Simulation summary

α-Al2O3 in R-3c, Ge on Al's site next to Zn on Al's site, charge +1, spin 1/2, about C1 symmetry, nucleus: Ge with 6 O at 1.81 to 1.96 Å, part of the defect, 3.22 Å from the atom with the most spin by DD-PBE0 on HSE06 geometries (remark: the isotropic part lacks core polarization) => a_iso(⁷³Ge) 1.28 MHz, ⁷³Ge anisotropic hf coupling A_aniso (A∥ = A_iso + 2A_aniso) -0.04 MHz
diamond(111), with one H on each top C atom, after replacing 13.7 H per nm² by Cl, 0.88 nm² cell by RPBE//r²SCAN+rVV10 (remark: r2SCAN+rVV10 missed its lab check on level shifts; this coverage is unstable against its neighbours, or a lower structure was missed) => change in vacuum level on surface modification, aligned to the potential in the slab interior 3.28 eV
luzonite Ga₀.₇₅Al₀.₂₅As in No. 215, gallium-site silicon, alloy with ordered site occupancies by HSE (remark: this method missed its lab check) => highest stable charge q 1 e, lowest stable defect charge state 0.00 e
C_Si + H near the 4H-SiC/SiO₂ interface (polar faces), 3.8 Å deep in 4H-SiC, interface 2, C-face (000-1) 4H-SiC/SiO₂ by HISS (remark: one site in one model; the passivant doesn't stay bonded at the defect; the same calculation in HSE06 missed its lab check) => +1/0 trap level above the valence band edge of 4H-SiC 1.61 eV, 0/-1 trap level above the valence band edge of 4H-SiC 3.12 eV
α-Ga₂O₃ (R-3c) with In at 6.25% of the Ga positions and a dopant density of 2.6 × 10²¹ /cm³, neutral dopants in a periodic supercell, undoped r2SCAN lattice parameters, without SOC by TASK on r²SCAN geometries (remark: not checked against measurements) => impurity potential seen by electrons 1.91 eV from E_C at a crystal momentum transfer of 0.86 Å⁻¹ (rms matrix element × V_cell) 22 eV Å³
HfN (hafnium mononitride) in No. 225, vacancy-mediated germanium diffusion, replacing hafnium, with a hafnium-site vacancy as its partner by PBEsol on r²SCAN geometries (remark: not checked against measurements; activation energies built on it missed their lab check) => barrier to long-range 3D migration 3.42 eV, maximum saddle-point energy of the dopant-moving jumps, with the lowest dopant–vacancy pair as zero 1.14 eV
MoSi₂ (moly disilicide) in No. 139, vacancy-mediated gallium diffusion, replacing silicon, with a silicon-site vacancy as its partner by RPBE on r²SCAN geometries (remark: not checked against measurements; may not be converged with the cell's size) => solute–vacancy binding enthalpy at 0 K (positive when the pair is bound) -0.09 eV
β-Si₃N₄(0001) covered with NH₂ (6.0 nm⁻²) and NH (6.0 nm⁻²), band of the scissor of CH2 bonded to C and N (mixed with the antisymmetric deformation of CH3 bonded to C; the higher in wavenumber of 2 such; one mode per cell) at the reacting site before the step N-Hf(NH2)(NEtMe)2* + NH3 → N-Hf(NH2)2(NEtMe)* + HNEtMe (earlier: Hf(NEtMe)4 binds at N-H and loses NEtMe as HNEtMe, then NH3 replaces the grafted group's NEtMe with NH2, releasing HNEtMe), cell area 1.5 nm² by GGA-PBEsol (remark: not checked against measurements; rough, from few k-points) => infrared intensity per cell, sum of the two in-plane polarizations 3.2 km/mol
the reaction MoF* → Mo* + F* on Si-terminated Mo3Si(110) precovered with 14.8 Si per nm², 1.35 nm² cell by optB88-vdW//rev-vdW-DF2 (remark: the same calculation in rev-vdW-DF2 missed its lab check on clean surfaces' barriers; the layer has a lower arrangement that the search missed; the barrier may be too high, as the path starts above the reactants' lowest state; the saddle has no imaginary mode on a rigid slab; the surface itself rearranges; a lower path, on which other bonds change too, may exist) => TS energy shift, covered minus clean surface, gas-referenced -0.54 eV
V_N–F pair near the Al₂O₃/Al₀.₂₅Ga₀.₇₅N(0001) heterointerface, interface 1 (Al₂O₃ on Ga-polar Al₀.₂₅Ga₀.₇₅N(0001)), 1.5 Å into the Al₀.₂₅Ga₀.₇₅N by TASK (remark: one site in one model; the same calculation in HSE06 missed its lab check) => Fermi level position above the Al₀.₂₅Ga₀.₇₅N VBM where the stable charge state changes between +2 and 0 2.20 eV
amorphous In-Ga-Zn oxide (In:Ga:Zn = 2:1:3), O atom (bonded to 2 In, 1 Ga and 1 Zn; 2.89 Å from the defect) at an O vacancy holding one H (charge +1; as H on metal; the missing O was bonded to 2 In and 2 Zn; nearest metals Zn at 2.0 Å, In at 2.1 Å, In at 2.4 Å, Zn at 2.5 Å and Zn at 3.5 Å) by r²SCAN (remark: such values missed their lab check; a learned potential made the glass) => NQCC C_Q for ¹⁷O 1.80 MHz, asymmetry parameter of the nuclear quadrupole interaction 0.37
w-aluminium nitride, aluminum-site tungsten, μ_tot(q = +3) = 0 μB, μ_tot(q = +2) = 1 μB by HSE (remark: such barriers missed their lab check, and real ones can be far lower) => classical hole-capture energy barrier from the crossing of the configuration-coordinate curves, initial charge +2 0.22 eV, hole capture barrier from Marcus theory (initial charge state +2) 0.21 eV
hydroxylated α-cristobalite SiO₂(101) (single silanols, 4.9 OH/nm²), band of the O-H stretch of weakly hydrogen-bonded OH bonded to Si (the higher in wavenumber of 2 such; 3 modes per cell) at the reacting site before the step O-H* + Hf(OiPr)4 → O-Hf(OiPr)3* + iPrOH, cell area 1.6 nm² by rev-vdW-DF2 (remark: not checked against measurements) => infrared intensity I_⊥ (per cell, field perpendicular to the surface plane) 7.8 km/mol
non-crystalline silicon oxycarbide containing 9 atom % C but no H (simulation cell Si₄₂C₁₀O₆₄), reaction Si-C + CH3OH → Si-OCH3 + H-C of one molecule with one Si-C bond, for a representative 1.92 Å bond between the Si under attack (bound to 2 O, 2 C) and the leaving-group C (bound to 4 Si, at 100°, 110° and 113° to the bond) by PBE0-D3(BJ) on r²SCAN+rVV10 geometries (remark: the same calculation in r2SCAN+rVV10 missed its lab check on reaction energies; the glass is a bond-switching model) => net reaction energy E_rxn (reference: molecule in vacuum and empty glass matrix, negative values favorable) 1.96 eV
sublimation Zr2(C8H20N2Si)4(s) → Zr2(C8H20N2Si)4(g) (C8H20N2Si has SMILES CC(C)[N-][Si](C)(C)[N-]C(C)C), crystal of discrete molecules packed in P21/c, 4 f.u. in the primitive cell by rev-vdW-DF2 (remark: this method missed its lab check on differences between like compounds; this functional's sublimation energies depend on the pseudopotentials) => ΔE_sub (static, no vibrations) 189.9 kJ/mol, heat of sublimation at 298 K (approximated as static energy − 2RT) 184.9 kJ/mol, rigid-molecule static sublimation energy (in-crystal molecular geometry) 202.5 kJ/mol, energy of the gas-phase optimised molecule relative to the isolated molecule in its crystal conformation -12.7 kJ/mol
reaction Si2H6* → SiH3SiH2* + H* on Si-terminated MnP-type RhSi(011) (axes b < a < c) precovered with 4.4 PF3 per nm², surface cell area 1.58 nm² by harmonic transition-state theory on rev-vdW-DF2 (remark: this method missed its lab check on clean surfaces' barriers; any barrier to entering the layer is left out) => log10 of the reactive sticking coefficient at 300 °C, neglecting site blocking by the layer -2.5
GaAlSb2 in P-4m2, Hf on Al's site, an ordered alloy by DD-RSH-CAM => nearest-neighbour Hf–Sb distance, charge state +1 2.78 Å, Hf off-site displacement, q = +1 0.04 Å, nearest-neighbour Hf–Sb distance, charge state 0 2.78 Å, Hf off-site displacement, q = 0 0.04 Å
Mo₂C (molybdenum hemicarbide) in No. 60, bound N–vacancy pair, with the vacancy on the C site,, N coordinated by 6 Mo by r²SCAN (remark: rough, from a coarse k-mesh) => V_rel -0.2 Å3
Σ9 (221) symmetric tilt boundary about [1-10] in fcc Cu, with Bi on a Cu site, 80-site bicrystal (narrowest width 5.1 Å, GBs 12 Å apart) with one Bi per 0.39 nm² of GB, stretched normal to the GB plane at 0 K with the lateral cell vectors frozen by r²SCAN (remark: not checked against measurements; less sure, as a step didn't converge; a rearranged structure's, as it gave way in part first, so it may depend much on the loading steps; usually a few % past an instability) => theoretical tensile strength (peak normal stress) 10.0 GPa
clean (101) face of TiO₂ in the anatase structure, C atom (bonded to H and 2 C) of intact adsorbed pyrrole, surface concentration Γ = 0.86 nm⁻² by HSE06 ΔSCF on r²SCAN+rVV10 geometries (remark: not checked against measurements) => core-level C 1s binding-energy shift (relative to C bonded to H and 2 C in gaseous pyrrole) -0.38 eV
amorphous InGaO_x (In/Ga = 2/1), O atom (bonded to 2 In and 1 Ga; to 3 In and 1 Ga without the defect; 3.40 Å from the defect) at an O vacancy (charge 0; the missing O was bonded to 4 In; nearest metals In at 1.6 Å, In at 2.2 Å, In at 2.2 Å, In at 2.6 Å and In at 3.6 Å) by r²SCAN (remark: such values missed their lab check; a learned potential made the glass) => NQCC C_Q for ¹⁷O 3.87 MHz, asymmetry parameter of the nuclear quadrupole interaction 0.35
MoOI₄_ads → MoOI₃_ads + I_ads on silicon-terminated Mo₅Si₃(110) by harmonic transition-state theory on RPBE//rev-vdW-DF2 => log10 of the forward rate constant in s⁻¹ at 200 °C 12.0, log10 of the forward rate constant in s⁻¹ at 300 °C 12.1, log10 of the forward rate constant in s⁻¹ at 400 °C 12.1, log10 of the reverse rate constant in s⁻¹ at 300 °C, per site at unit coverages 1.3, log10 of the reactive uptake coefficient per gas-surface collision at T = 300 °C 0.0
gas-phase dissociation P(NEt2)2(OH) → P(NEt2)(OH) + NEt2 by B2GP-PLYP-D3(BJ)//ωB97X-D3(BJ) (remark: not checked against measurements) => BDE at 0 K 3.00 eV
H_i in the interface region of Al₂O₃ on In-terminated InAs(001), 1.0 Å into the InAs from interface 2, the lower cation-terminated (001) face of InAs against Al2O3, bonded to 1 O at charge +1, bonded to 1 In at charge -1, Fermi level at the VBM of InAs, against H2 molecules by r²SCAN (remark: one site in one model; not converged with the cell's size; its depth differs with its charge; not checked against measurements) => formation energy, charge state -1 1.22 eV
Ge(111):H (1 H per top Ge), etch step (*Ge)SiH3 + HCl(g) → *GeH + SiH3Cl(g) (HCl breaking the last Si-Ge back bond), 1.25 nm² surface cell by rev-vdW-DF2//r²SCAN+rVV10 (remark: r2SCAN+rVV10 missed its lab check on barriers) => E_a (from the adsorbed state) 1.26 eV, saddle-point energy relative to the separated-reactant asymptote 1.08 eV, backward barrier from the surface-bound products 1.68 eV, overall E_a (max. rise from any state to a later one, incl. desorption) 1.26 eV
IrSi (iridium monosilicide) in No. 62, vacancy-mediated indium diffusion, substitutional on the Si site, paired with a Si vacancy, b < a < c setting by optB86b-vdW on r²SCAN geometries (remark: not checked against measurements) => solute–vacancy binding enthalpy at 0 K (positive when the pair is bound) 0.40 eV
freestanding Ga₂O₃ membrane with (100) faces and 6 cation layers, taken from the β polymorph (C2/m), (hkl) relative to a 12.2 Å × 3.0 Å × 5.8 Å cell, 2 × 1 in-plane supercell, adsorbate-free, 2 Zn on Ga sites with 1 V_O per 35 Å² cell, dopants in the slab's central layers by PBEsol on r²SCAN+rVV10 geometries (remark: not checked against measurements) => solution energy (taking up wurtzite ZnO and giving off β-Ga2O3) 0.796 eV per Zn, abs. change in face-to-face E_vac offset (doped vs. undoped) 0.11 eV
the aqueous oxidation of the Si-Si bond of Si(OH)3-SiH2BH3⁻ (a cluster model of boron-doped silicon) by peracetic acid, 3 further explicit waters, etchant at 1 mol/L, multistep oxidation by ωB97M-V/C-PCM//B3LYP-D4 (remark: this method missed its lab check; in ωB97M-V/SMD it lies below a neighboring minimum, so is no barrier from that side) => G(TS2) − G(separated reactants) for H transfer at 25 °C 84.3 kJ/mol
oxygen vacancy (V_O) close to the interface between amorphous ZrO₂ and amorphous SiO₂, 2.7 Å from interface 2 in a-SiO₂, coordinated by 2 Si by TASK (remark: one site in one model; shallow levels aren't counted) => most stable defect charge state with the Fermi energy at the amorphous ZrO₂ valence-band edge 2 e, equilibrium charge state at E_F = E_C in a-ZrO₂ 0.00 e
the reactant complex of the gas-phase ligand exchange Ir(EtCp)(CO)2 + Al(CH3)3 → Ir(CH3)(CO)2 + Al(EtCp)(CH3)2, singlet by ωB97X-D3(BJ) => Al-C internuclear distance for the bond formed in going from reactants to products 3.26 Å, Mayer bond order (MBO) of the Al–C bond created during the reaction 0.05
TiN(001)/monoclinic ZrO₂(010)/TiN(001) capacitor with excess oxygen (5.5 atoms/nm²), added Cl atom (bonded to 1 Ti at 2.48 Å and 2 Zr at 2.57 to 2.74 Å; 2.3 Å into the monoclinic ZrO2(010) from the electrode's outer plane) at interstitial Cl (2.3 Å into the monoclinic ZrO2(010) from the electrode's outer plane) in a stack by LAK ΔSCF on r²SCAN geometries (remark: atoms' shifts narrowly missed their lab check; one small model of the interface; the oxide's binding energies are probably too high) => Cl 2p3/2 BE (vs. E_F, calibrated to one measured line) 198.70 eV
clean Co(0001), ordered monolayer of the sulfonic acid C6H6O3S (R-SO3H → RSO3* + ½ H2, R = phenyl), Γ = 4.76 molecules nm⁻², 2/cell by BEEF-vdW on rev-vdW-DF2 geometries (remark: this kind of calculation missed its lab check; such changes were mostly too negative) => work function change upon coating -2.54 eV